Crystal; Symmetry; Functional; Computed min. direct gap (G0W0, incl. SOC) [eV]; Computed energy difference between the lowest direct and fundamental quasiparticle gaps (G₀W₀ including spin–orbit coupling) [eV]
Ca3Zr2O7; Cmc21; G0W0 from r2SCAN (with r2SCAN's spin-orbit coupling added); 6.45; 0.11
chalcopyrite CaGeN₂; -; G0W0 from r2SCAN (with r2SCAN's spin-orbit coupling added); 4.26; 0.00
Ga₂SiTe; No. 122; G0W0 from r2SCAN (with r2SCAN's spin-orbit coupling added); 1.56; 0.13
MgZnSe2; P-4m2; G0W0 from r2SCAN (with r2SCAN's spin-orbit coupling added); 3.39; 0.00